Compound & Symmetry & Functional & Remark & Mixing energy relative to Zn$_5$S$_4$Te and Cd$_5$S$_4$Te in the I$\bar{4}$m2 structure [meV per atom] \\
\hline
Zn$_2$Cd$_3$S$_4$Te & I$\bar{4}$m2 & AM05 & doubtful: the pseudopotential, basis or grid may have caused an error & 5.375 \\